Simulation summary

| compound | case | theory | remark | Fermi contact hyperfine coupling of ⁴⁵Sc [MHz] | b(⁴⁵Sc) (where A∥ = a + 2b) [MHz] |
|---|---|---|---|---|---|
| 2H-AlN | complex of a scandium-on-aluminum substitution and a silicon-on-aluminum substitution, charge 0, spin 1/2, about C1 symmetry, nucleus: Sc with 4 N at 2.05 to 2.13 Å, part of the defect and with the most spin | PBEsol on HSE06 geometries | transition-metal guests' couplings missed their lab check; the orbital term is left out, and may be large | 68.1 | 28.6 |